DFT results

| formula | symmetry | case | method | remark | result | expt. |
|---|---|---|---|---|---|---|
| CaSn2Se3 | #12 | (010) slab, d_slab = 12.7 Å | LDA | doubtful: it includes the strain energy of another functional's geometry | surface energy σ 0.56 J/m² | - |
| ZrTa8Nb2 | - | slab cut parallel to the (001) plane, around 7 Å in thickness, indices relative to the ordered structure's axes, outermost Ta exchanged for Hf | PBEsol | - | mean nearest-neighbour (NN) spacing 2.800 angstrom; height difference Δz between the highest and lowest atoms 6.409 angstrom; first-neighbor distance from a substitutional site to the film's host atoms 2.844 angstrom | - |
| V2NbMoTe8 | #25 | - | r2SCAN+rVV10 | doubtful: the cells may be in different spin or electronic states, so their differences needn't come from the stated change | spin polarisation near the Fermi level 9.88 % | - |
| FeSn | Cmmm | - | r2SCAN | - | density of states N(E) averaged over approximately EF ± 0.4 eV 0.513 states/eV per atom; spin polarisation near the Fermi level -11.77 %; largest atomic spin magnetic moment 2.417 μ_B | FeSn (P6/mmm): ordered moment = 1.55 μB (for Fe, 4.2 K) |
| ordered Mg0.75Zn0.25Cu2 | #8 | Pt_Cu (site 3 of 4), 1 of 24 replaced | PBEsol | - | density of states N(E) averaged over approximately EF ± 0.4 eV 0.366 states/eV per atom | - |
| Ga5Al2As5Sb2 | #8 | neutral V_Sb (next to 4 Ga), 42-atom simulation cell | LDA | doubtful | total spin moment per cell 0.387 μ_B; largest atomic spin magnetic moment 0.084 μ_B | - |
| Ga3P2As | P63mc | Hg substituting for Ga (next to 1 As and 3 P), 1 in 24 | TASK | doubtful: the moment doesn't fit the electron count, so bands are partly filled on this k-mesh | total spin moment per cell 0.556 μ_B; largest atomic spin magnetic moment 0.065 μ_B | - |
| Pd6NiAl2 | - | slab cut parallel to the (001) plane, ~12 Å slab cut parallel to {110} of the tetragonal parent structure, with In occupying the outermost Al sites | vdW-DF-cx | - | E_vac − EF 4.55 eV | - |
| CePdSb2 | #129 | - | LDA | - | density of states N(E) averaged over approximately EF ± 0.4 eV 2.404 states/eV per atom | - |
| B2 CaPd | - | (110) slab, d_slab = 12.3 Å | r2SCAN | - | mean nearest-neighbour (NN) spacing 2.951 angstrom; z_max − z_min of the slab's atomic positions 10.12 angstrom; closest atom–atom distance 2.865 angstrom | - |
| Pd2Au2Al | #139 | (110) slab, d_slab = 8.2 Å | PBEsol | - | density of states N(E) averaged over approximately EF ± 0.2 eV 0.275 states/eV per atom | - |
| Pd5Ag | #12 | - | r2SCAN+SOC | - | density of states N(E) averaged over approximately EF ± 0.4 eV 1.389 states/eV per atom | - |
| La2Pd3AuP4 | #21 | Te_P (site 2 of 3), 1 of 12 replaced | r2SCAN+SOC | - | density of states N(E) averaged over approximately EF ± 0.4 eV 0.360 states/eV per atom | - |
| Ca2BiSb | #160 | (11-20) slab, d_slab = 4.9 Å | MS-B86bl | doubtful: it includes the strain energy of another functional's geometry | surface energy σ 0.57 J/m² | - |
| Al5P3As2 | C2 | (100) surface, 8.8 Å film | HISS | - | calculated min. direct gap 1.395 eV | - |
| Si4AsN3O2 | #1 | - | r2SCAN | - | effective mass of electrons 0.60 m₀ | - |
| BaAl2O4 | #182 | S_O (5-fold site), 1 of 24 replaced | PBEsol | - | substitution energy E_sub 3.37 eV | - |
| HfTi2Se6 | #162 | - | r2SCAN+D3(BJ) | - | unit-cell edge length a 6.261 angstrom; lattice constant c 6.097 angstrom; mass density 6.001 g/cc; mean nearest-neighbour (NN) spacing 2.572 angstrom; avg. interlayer spacing 6.097 angstrom | - |
| NaAlPb2O6 | #146 | Pd_Na, 1 of 4 replaced | PBEsol | doubtful: the moment doesn't fit the electron count, so bands are partly filled on this k-mesh | total spin moment per cell 1.593 μ_B; largest atomic spin magnetic moment 1.064 μ_B | - |
| Sr2Pd4P3 | #119 | - | PBEsol | - | atomic volume 18.5 Å^3/atom | - |
| 4H-Ag | - | - | MS1 | - | density of states N(E) averaged over approximately EF ± 0.4 eV 0.280 states/eV per atom | - |
| CaZrGeO5 | #2 | - | GW (G0W0@HSE06) | - | calculated largest Eg near the Fermi energy 6.634 eV; calculated HOMO-LUMO energy gap ΔEHL 6.634 eV | - |
| In4GaP4As | Imm2 | (100) surface, 8.2 Å film | PBEsol | - | CBM depth below vacuum 4.01 eV | - |
| VMo4Ge3 | #140 | (101) slab, d_slab = 10.9 Å | PET-MAD-S 1.6 (machine-learned potential) | - | surface energy σ 2.06 J/m² | - |